cubic Fr2TlAlF6 (space group #225) by GGA-PBEsol => bulk modulus 41 GPa
trigonal Ni2AuCuSn4 (space group #164), (10-10) surface plane, film 7.0 angstroms in thickness by r²SCAN+rVV10 => density of states within about 0.2 eV of the Fermi level 0.564 states/eV per atom